DFT results

compound, system, method, remark, Gibbs free energy of the reactant complex relative to the separated reactants at 25 °C [kJ/mol], activation free energy from the separated reactants to the first transition state (Si–F bond formation) at 25 °C [kJ/mol], free energy of intermediate 1 (adduct) at 25 °C with respect to the separated reactants [kJ/mol], "ΔG‡(TS2, H transfer) measured from the separated reactants at 25 °C [kJ/mol]", "ΔG(IM2) relative to isolated reactants (adduct, T = 25 °C) [kJ/mol]", Gibbs energy ΔG of transition state 3 (hydrogen transfer step) with respect to infinitely separated reactants at 25 °C [kJ/mol]
"Si(OSiH3)2(OH)-NHSiH3 + F⁻ reaction in water (Si–N cleavage, silicon oxynitride cluster model)", "associative pathway, 3 additional explicit waters, etchant concentration 1 mol/L", r2SCAN-D4/SMD//B3LYP-D4, this method missed its lab check, 14.9, 31.9, 20.5, 50.1, 46.0, 45.2